Computed values

elementary step HCOOH* → HCOO* + H* on Mo(321) precovered with 2.4 cyclopentadienyl groups per nm², 1.67 nm² surface supercell | harmonic transition-state theory on r2SCAN+rVV10//rev-vdW-DF2 (remark: the same calculation in rev-vdW-DF2 missed its lab check on clean surfaces' barriers; the layer has a lower arrangement that the search missed; any barrier to entering the layer is left out) | decadic logarithm of the reactive sticking coefficient at 300 °C in the absence of blocking by the layer 0.0
lone F atom on free-standing graphene with a 90°-rotated C-C bond (Stone-Wales defect) | RPBE-D3(0) on r2SCAN+rVV10 geometries (remark: r2SCAN+rVV10 missed the one such barrier measured; bonds of the sheet break open; partly strain, at r2SCAN+rVV10's lattice constant) | transition-state energy E_TS for penetration (isolated-atom reference) 3.33 eV | transition-state energy for crossing the sheet vs. ½ F2 4.31 eV | transition-state energy for passing through, relative to an adatom on the pristine sheet 4.87 eV
the reaction Ir(acac)3* → Ir(CH3C(O)CC(CH3)O)(acac)2* + H* on Ir(211) precovered with 4.4 Al per nm², 1.82 nm² cell, acac: acetylacetonate | harmonic transition-state theory on r2SCAN+rVV10//rev-vdW-DF2 (remark: the same calculation in rev-vdW-DF2 missed its lab check on clean surfaces' barriers; may be too fast, as any rise to the separated fragments isn't counted) | log10 of the forward rate constant in s⁻¹ at 200 °C 11.9 | log10 of the forward rate constant in s⁻¹ at 300 °C 12.3 | log10 of the forward rate constant in s⁻¹ at 400 °C 12.6 | log10 of the fraction of gas-phase collisions with the surface that lead to reaction at 300 °C 0.0
B/Cu(110), 1.8 boron atoms per square nanometre, energetically most favourable site | r2SCAN+rVV10 on rescaled rev-vdW-DF2 geometries (remark: the same calculation in rev-vdW-DF2 missed its lab check on pure metals) | adsorption energy for BH3(g) + * → B* + 3/2 H2(g) (negative if exothermic) 0.03 eV
zb-GaN:Mg,W with Mg on 6.25% and W on 2.08% of cation sites, stress-free, Ga44Mg3WN48 SQS supercell, one configuration | r²SCAN (remark: not checked against measurements) | a-axis length 4.518 angstrom
bare W2N(001) crystallizing in the tetragonal β-Mo2N type, ordered monolayer of the amine C8H19N (R-NH2 → RNH2*, R = octyl), grafting density 3.64 molecules/nm², 2 per simulation cell | rev-vdW-DF2 (remark: not checked against measurements) | work function of the unfunctionalized surface 4.23 eV
amorphous In-Ga-Zn oxide (In:Ga:Zn = 5:1:6), In atom (neighbours O at 2.04, 2.08, 2.14, 2.20 and 2.27 Å; nearest metal Zn at 3.19 Å; 5.29 Å from the defect) at an O vacancy (charge +1; the missing O was bonded to 2 In and 2 Zn; nearest metals Zn at 2.1 Å, In at 2.1 Å, Zn at 2.2 Å, In at 2.3 Å and Ga at 3.7 Å) | HSE06 on r2SCAN geometries (remark: a learned potential made the glass; the structure isn't a minimum in HSE06; it may ionize in a larger cell; this form is never the stable one in HSE06) | spin-up minus spin-down s-electron count in the atomic PAW sphere 0.003 electrons | l = 1 projected spin population in the atom's PAW augmentation sphere 0.001 electrons | d contribution to the atomic spin moment inside the PAW sphere 0.000 electrons
ZB GaAs, Si_Ga-Va_Ga, charge state -2, Cs symmetry | r²SCAN | average Si–As bond length (4 bonds of the defect Si, 64-site supercell, single k-point) 2.398 angstrom | net spin magnetic moment 0 μ_B